Calculations on Au3Mg2Sr in Cmcm with r²SCAN yield a Sr-site Vzz of -1.11 ×10²¹ V/m², an EFG asymmetry (Sr) of 0.96, a magnitude of the Sr quadrupole coupling constant of 8.21 MHz, a highest nuclear quadrupole resonance frequency of strontium of 1.26 MHz, a Mg-site Vzz of 1.14 ×10²¹ V/m² and an EFG asymmetry (Mg) of 0.27.
Calculations on Al6La2PtSi4 in R-3m with r²SCAN yield an average interband contribution to Im(ε) in the 800–2500 nm range of 18.
Calculations on Bi3Hf4Te in Pmmn with r2SCAN+rVV10 yield a calculated band-gap energy of 0.00 eV.
Calculations on CuLaO6RuSr in Pc with r²SCAN (remark: elastically unstable) yield a theoretical density of 6.59 g cm⁻³.
With r²SCAN, we obtain for MgSr3Zn2 in P4/mmm a G of 16.4 GPa, a Young's modulus of 40.3 GPa, a negative ratio of transverse to axial strain of 0.23, a theoretical density of 3.65 g cm⁻³, a bulk modulus of elasticity of 24.8 GPa and an elastic anisotropy (universal index) of 0.53.
Calculations on Br5CoK2 in I4mm with r2SCAN+U+rVV10 yield a me* of 0.92 mₑ.
Calculations on Cs2Ni2PtSe4 in Fmmm with r2SCAN+rVV10 yield an average volume per atom of 26.5 Å³/atom.
With r²SCAN, we obtain for La2OScSn in P4/mmm a volume-specific absorption cross-section σ_abs/V of a small sphere in H₂O (400–700 nm) of 18 μm²/μm³ and a volume-specific absorption cross-section σ_abs/V of a small sphere in H₂O (700–1350 nm) of 7.8 μm²/μm³.